DFT results

| compound | space group | system | method | remark | result |
|---|---|---|---|---|---|
| Y₂Fe₂In intermetallic | Cmmm, #65 | - | HSE06 | - | average volume per atom 20.7 Å³ per atom |
| Nb6NiCu | Pm-3 | - | LDA | - | density of states N(E) averaged over approximately EF ± 0.2 eV 1.333 states/eV per atom |
| CaYPd₄Si₂P₂ | P4mm, #99 | uniaxial [110] strain of +2% | GGA-PBEsol | - | reflectivity R(λ = 589 nm) 47.54 %; n at 589 nm 2.654; k (589 nm) 2.624; n at 193 nm 1.873; k (193 nm) 1.787 |
| lithium gold hydride (LiAuH₂) | R-3m, #166 | - | SevenNet-0 (machine-learned potential) | - | C11 35.84 GPa; C12 67.94 GPa; C13 -3.37 GPa; C33 8.15 GPa; C44 13.20 GPa |
| Sc₄IrCu₃ intermetallic | I4/mmm, #139 | I4/mmm ordering, 50% unlike pairs | HSE06 | - | theoretical band gap Eg 0.00 eV |
| MoPt3 | Pm-3m | +1.5% biaxial strain in the (001) plane, other dimensions held | HSE06 | - | net magnetization 0.56 Bohr magnetons per atom |
| La₃Rh₂ZnGa₂ intermetallic | Ima2, #46 | - | PET-OMat-S (machine-learned potential) | - | enthalpy of formation -0.62 eV atom⁻¹ |
| beryllium mercury sulfide (BeHg₃S₄) | P-43m, #215 | at 2 GPa | r²SCAN | - | harmonic mean of the directional hole effective masses 0.857 m₀; median energy of optical excitations 4.937 eV |
| Ti₂Co₄CuRh intermetallic | P4/mmm, #123 | at 10 GPa | GGA-PBEsol | - | volumetric change -3.984 % |
| CsNaTlBi intermetallic | R3m, #160 | - | PET-OMat-S (machine-learned potential) | - | isotropic shear modulus μ (Hill approximation) 5.49 GPa; VRH Young's modulus 14.03 GPa; C11 21.25 GPa; C12 9.47 GPa; C13 4.97 GPa; C33 15.99 GPa |
| Co₅CuTi₆ intermetallic | Cmmm, #65 | under biaxial strain of -1% in the (100) plane | EAM (force field) | - | E_strained − E_unstrained 2.189 meV per atom; ⟨σ∥⟩ (tension positive) -2.510 GPa |
| Ca₂SiTe₄ | Cmmm, #65 | - | HSE06 | - | density of states N(E) averaged over approximately EF ± 0.4 eV 0.119 states/eV per atom |
| plutonium osmium germanide (PuOs₂Ge₂) | I4/mmm, #139 | - | LDA | - | density of states N(E) averaged over approximately EF ± 0.2 eV 2.139 states/eV per atom; spin polarization ratio near the Fermi energy 75.09 %; maximum local spin moment 4.849 μB |
| plutonium germanide (PuGe₂) | C2/c, #15 | uniaxial [001] strain of +2.25% | optB86b-vdW+SOC | doubtful: the cells may differ in a second way, such as a distortion that only some of them made, so their differences needn't come from the stated change | density of states N(E) averaged over approximately EF ± 0.4 eV 1.667 states/eV per atom |
| Co₄Ni₃Ga intermetallic | I4/mmm, #139 | under biaxial strain of +1% in the (001) plane | MS1 | - | density of states N(E) averaged over approximately EF ± 0.2 eV 0.571 states/eV per atom; spin polarization ratio near the Fermi energy -37.02 %; maximum local spin moment 1.791 μB |
| Po₃AsP | P2/c, #13 | under biaxial strain of +1.5% in the (100) plane | r2SCAN+D3(BJ) | - | average volume per atom 30.0 Å³ per atom |
| Ti2Si2MoC5 | P3m1 | - | rSCAN | - | density of states N(E) averaged over approximately EF ± 0.2 eV 0.339 states/eV per atom |
| titanium vanadium chromium nitride (TiVCr₂N₄) | Pmm2, #25 | at 4.5 GPa | HSE06 | doubtful | maximum local spin moment 2.627 μB |
| ordered Hf₀.₂₅Ti₀.₇₅O₂ | Cm, #8 | - | PET-OMat-S (machine-learned potential) | - | average volume per atom 12.4 Å³ per atom |
| delafossite LaCuO₂ | - | under biaxial strain of +0.8% in the (10-10) plane | PET-OMat-S (machine-learned potential) | - | E_strained − E_unstrained 1.372 meV per atom; ⟨σ∥⟩ (tension positive) 1.471 GPa |
| manganese nickel nitride (Mn₇NiN₂) | P4/mmm, #123 | - | MACE-MPA-0 (machine-learned potential) | - | enthalpy of formation -0.23 eV atom⁻¹ |
| FeIr4 | C2/m | -3% biaxial strain in the (001) plane | PBEsol+DMFT | - | highest long-lived on-site d-electron moment in the paramagnetic (PM) phase 1.018 μB; maximum short-time (τ = 0) d-shell moment 2.066 μB; quasiparticle mass enhancement 1/Z 1.550 |
| Ag₂ZnBr₂I₂ | P1, #1 | - | r2SCAN+SOC | - | enthalpy of formation -0.70 eV atom⁻¹ |
| SrPd₂ZnAl intermetallic | I-4m2, #119 | - | HSE06 | - | bulk modulus B 73 GPa |
| Pb4CdS5 | I4 | - | HSE06 | - | average volume per atom 25.5 Å³ per atom |
| Y₄CoNi₃Sn₂ intermetallic | Cm, #8 | under biaxial strain of -0.5% in the (010) plane | HSE06 | - | average volume per atom 19.9 Å³ per atom |
| Ca2TiO4 | P4122 | +1% uniaxial strain along [001] | rigid-ion Morse (force field) | - | average volume per atom 13.8 Å³ per atom |
| ordered In₀.₃₇₅Ga₀.₁₂₅Al₀.₅Sb₀.₁₂₅As₀.₈₇₅ | Pm, #6 | under biaxial strain of +3.6% in the (100) plane | HSE06 | - | average volume per atom 26.7 Å³ per atom |
| ZrNbNi12Sb2 | I4/mmm | - | GGA-PBEsol | - | average volume per atom 12.4 Å³ per atom |
| β-PbO | Pbcm | +3.6% biaxial strain in the (100) plane | rev-vdW-DF2 | - | harmonic mean of the directional hole effective masses 2.162 m₀; ⟨σ∥⟩ (tension positive) 2.684 GPa |
| tantalum hafnium oxide (Ta₃HfO₈) | Cmmm, #65 | - | GGA-PBEsol | - | average volume per atom 10.3 Å³ per atom |
| Pd₂MnGa intermetallic | Fm-3m, #225 | - | GGA-PBEsol | - | average volume per atom 14.2 Å³ per atom |